{"formula": "HgCd2SeS2", "sg": "Cmc2_1, #36", "case": "F_Se center, in the growth that favours it most", "xc": "r²SCAN+rVV10 with HSE06 band edges", "formation energy (charge +1, Fermi level at VBM) [eV]": -0.13, "formation energy (charge -1, Fermi level at VBM) [eV]": 2.39}
{"formula": "Ag3Sn2Si3P6", "sg": "I-43m, #217", "case": "C_P center, in the growth that favours it most", "xc": "r²SCAN with HSE06 band edges", "formation energy (charge 0, Fermi level at VBM) [eV]": 1.69, "formation energy (charge -1, Fermi level at VBM) [eV]": 1.72}